antiperovskite potassium auride oxide (110) surface, terminated by half a plane of K over KAuO, from the bulk band edges
functional: HSE06
remark: The ionisation energy lies outside the usual range, so it may be wrong
electron affinity: 0.79 eV

sodium ditellurite (Na2Te2O5) (C2/c), vacancy on the Te sublattice, site 8f at 0.06 0.5 0.18
functional: r2SCAN with HSE06 band edges
unpaired electrons (charge +1): 1
unpaired electrons (charge 0): 0.00
unpaired electrons (charge -2): 0.00
unpaired electrons (charge -3): 1
unpaired electrons (charge -4): 0.00

V3Sn (Cmcm), (110) surface, ending in Sn over V
functional: r2SCAN
tensile surface stress averaged over directions: 1.1 N/m

β-Y2Si2O7 (C2/m), neutral Y vacancy, Y-rich
functional: r2SCAN
formation energy: 15.77 eV